First-principles data

| crystal | system | method | remark | vertical ionization energy from occupied level 23 (counted from the HOMO, degenerate levels as one) [eV] | vertical ionization energy from occupied level 24 (counted from the HOMO, degenerate levels as one) [eV] | vertical ionization energy from occupied level 25 (counted from the HOMO, degenerate levels as one) [eV] | vertical ionization energy from occupied level 26 (counted from the HOMO, degenerate levels as one) [eV] | vertical ionization energy from occupied level 27 (counted from the HOMO, degenerate levels as one) [eV] | vertical ionization energy from occupied level 28 (counted from the HOMO, degenerate levels as one) [eV] |
|---|---|---|---|---|---|---|---|---|---|
| gaseous Si(NEt2)(OMe)3 | name: (diethylamino)trimethoxysilane | G0W0@ωB97X-D3(BJ)//ωB97X-D3(BJ) | not checked against measurements | 20.8 | 22.4 | 23.1 | 24.3 | 27.7 | 30.8 |